Simulation summary

compound; system; functional; remark; result
O_i in a-InGaZnO₄; peroxide-type site, coordination in charge state 0: O_a (Ga 1.91 Å, In 2.13 Å), O_b (In 2.19 Å, In 2.33 Å); DFT-r2SCAN; "a learned potential made the glass; not checked against measurements, and a related check on crystals missed; a single hole may be bound too weakly; one site in one model; includes a lasting rearrangement of the glass"; "trap depth E_c − E_t (-/2-) 0.90 eV; trap level E_t − E_v (-/2-) 0.55 eV"
O vacancy in amorphous In–Zn–O with a cation ratio In:Zn of 1:1; independent structural model 3 with 162 atoms; DFT-HSE06; "a learned potential made the glass; not checked against measurements; the RPA puts such levels lower in energy"; energy separation E_C − E_T for the +2/0 transition between the lowest-energy sites of the two charge states -0.53 eV
N-for-O substitution in amorphous In-Ga oxide with 2 In to every 1 Ga; O site, first coordination shell in the undefected structure: 2 Ga (1.92, 1.94 Å) + 1 In (2.06 Å); DD-PBE0; "a learned potential made the glass; not checked against measurements, and a related check on crystals missed; a single hole may be bound too weakly; one site in one model"; "trap depth E_c − E_t (+/0) 0.18 eV; trap depth E_c − E_t (0/-) 0.53 eV; trap level E_t − E_v (+/0) 2.99 eV; trap level E_t − E_v (0/-) 2.63 eV"
an O vacancy in amorphous Ga-Zn oxide (Ga:Zn = 1:2); 156-atom sample no. 6; HISS; "a learned potential made the glass; not checked against measurements; corrected for the glass's own relaxation"; energy separation E_C − E_T for the +2/0 transition between the lowest-energy sites of the two charge states 0.77 eV
N on O's site in amorphous In-Ga-Zn oxide (In:Ga:Zn = 2:1:1); at an O site originally bonded to Ga at 1.87 Å, In at 2.10 Å, In at 2.25 Å; DFT-r2SCAN; "a learned potential made the glass; not checked against measurements, and a related check on crystals missed; a single hole may be bound too weakly; one site in one model"; "trap depth E_c − E_t (+/0) 0.50 eV; trap depth E_c − E_t (0/-) 0.43 eV; trap level E_t − E_v (+/0) 0.74 eV; trap level E_t − E_v (0/-) 0.81 eV"
amorphous indium zinc oxide (In:Zn = 5:1 in atomic ratio) with interstitial oxygen; local structure when q = 0: peroxide unit, O–Zn/O–In = 1.95/2.36 Å for one O and 2.12/2.15 Å for the other; DD-PBE0; "a learned potential made the glass; not checked against measurements, and a related check on crystals missed; one site in one model"; "trap depth E_c − E_t (0/2-) 0.58 eV; trap level E_t − E_v (0/2-) 1.96 eV"
interstitial O₂ in amorphous InGaZnO_x (In:Ga:Zn = 1:1:2); averaged over void-adjacent sites; HISS; "a learned potential made the glass; not checked against measurements, and a related check on crystals missed"; "trap depth E_c − E_t (0/2-) 0.96 eV; trap depth E_c − E_t (0/-) 0.99 eV; trap depth E_c − E_t (-/2-) 0.93 eV"
interstitial O in amorphous In-Ga-Zn oxide (In:Ga:Zn = 3:2:1); at a site where it rests at charge 0 as a peroxide ion, with O bonded to In at 2.13 Å, and O bonded to In at 2.26 Å, In at 2.36 Å, In at 2.37 Å; DD-PBE0; "a learned potential made the glass; not checked against measurements, and a related check on crystals missed; one site in one model"; "trap depth E_c − E_t (0/2-) 0.98 eV; trap level E_t − E_v (0/2-) 2.29 eV"
interstitial H in a non-crystalline In-Ga-Zn mixed oxide (In:Ga:Zn = 2:3:1 by moles of metal); averaged over sites; HSE06 (relaxed in HSE06); "a learned potential made the glass; not checked against measurements; the RPA puts such levels lower in energy"; charge transition level ε(+1/-1) below the CBM with the -1 state restricted to the hydride -0.80 eV
an interstitial O2 molecule in amorphous In-Zn oxide (In:Zn = 1:3); at a site beside a void where it rests at charge 0 as a triplet O2 molecule, with O bonded to Zn at 2.36 Å, and O bonded to Zn at 2.31 Å; HISS; "a learned potential made the glass; not checked against measurements, and a related check on crystals missed; one site in one model"; trap depth E_c − E_t (-/2-) 1.02 eV
one H sitting in an O vacancy of amorphous Ga-Zn oxide having Ga:Zn = 2:1; averaged over 8 sites, each with 3 Ga neighbours; DFT-HSE06; "a learned potential made the glass; not checked against measurements; the RPA puts such levels lower in energy; some of its traps are shallow in r2SCAN, and may ionise in a larger cell"; "trap depth E_c − E_t (+/-) -0.01 eV; thermodynamic transition level ε(+1/-1) measured downwards from the CBM, after any downhill hop in each charge state -0.09 eV"
interstitial O in a non-crystalline In-Ga-Zn mixed oxide (In:Ga:Zn = 4:1:1 by moles of metal); site whose relaxed q = 0 state is a peroxy group, bonds in Å: first O to Zn 2.01, In 2.21 and In 2.65, second O to In 2.20 and 2.26; HSE06 (relaxed in HSE06); "a learned potential made the glass; not checked against measurements, and a related check on crystals missed; the RPA puts such levels lower in energy; one site in one model; includes a lasting rearrangement of the glass"; trap depth E_c − E_t (0/2-) 0.35 eV
N_O defect in a-In-Ga-Zn-O with a cation ratio of In:Ga:Zn = 3:1:2; O position, pre-defect bond distances (Å): 1.93 (Zn), 2.17 (In), 2.22 (Zn), 2.26 (In); DFT-HSE06; "a learned potential made the glass; not checked against measurements, and a related check on crystals missed; the RPA puts such levels lower in energy; one site in one model"; trap depth E_c − E_t (+/-) 0.43 eV
an interstitial O2 molecule in amorphous In-Ga-Zn oxide (In:Ga:Zn = 10:1:1); mean over sites beside voids; HISS; "a learned potential made the glass; not checked against measurements, and a related check on crystals missed"; "trap depth E_c − E_t (0/2-) 0.87 eV; trap depth E_c − E_t (0/-) 0.96 eV; trap depth E_c − E_t (-/2-) 0.86 eV"
self-trapped holes (a peroxide at charge +2) in amorphous In-Ga-Zn oxide (In:Ga:Zn = 2:1:2); on atoms within a few Å of an O site at the top of the valence band, originally bonded to Zn at 1.98 Å, In at 2.13 Å, In at 2.14 Å; DFT-r2SCAN; "a learned potential made the glass; not checked against measurements, and a related check on crystals missed; a single hole may be bound too weakly; one site in one model; includes a lasting rearrangement of the glass"; "trap depth E_c − E_t (2+/+) 0.62 eV; trap depth E_c − E_t (+/0) 1.18 eV; trap level E_t − E_v (2+/+) 0.68 eV; trap level E_t − E_v (+/0) 0.12 eV"
N-for-O substitution in amorphous Ga-Zn oxide with 1 Ga to every 1 Zn; fourfold O site in the pristine host, with Ga at 1.91 Å and Zn at 1.98, 2.00 and 2.02 Å; DD-PBE0; "a learned potential made the glass; not checked against measurements, and a related check on crystals missed; one site in one model"; "trap depth E_c − E_t (+/-) 1.40 eV; trap level E_t − E_v (+/-) 2.41 eV"